Calculated properties

rev-vdW-DF2 gives an ethylcyclopentadienyl (EtCp) adlayer on Ir(211) (A = 1.09 nm²) (remark: not checked against measurements) an average formation energy per adsorbate at a coverage of 0.9 nm⁻², relative to gas-phase CH4 and H2 of 4.07 eV, an average formation energy per adsorbate at a coverage of 1.8 nm⁻², relative to gas-phase CH4 and H2 of 4.20 eV and an average formation energy per adsorbate at a coverage of 2.7 nm⁻², relative to gas-phase CH4 and H2 of 4.48 eV.